DFT results

Mn2SnS4 [Cmmm]; hybrid DFT (HSE06); computed E_g^dir 1.95 eV; computed E_g^SOC 1.44 eV
rhombohedral WCu3SbTe3 [No. 160]; hybrid DFT (HSE06); computed E_g^dir 1.44 eV